Simulation summary

CaCuAl (space group Pnma) by PET-OMat-S (machine-learned potential) => bulk modulus B_0 57 GPa
La₂O₆PbSn (space group R3, no. 146) by HSE06 hybrid DFT (remark: doubtful: it includes the strain energy of another functional's geometry) => ΔH_f -2.5 eV atom⁻¹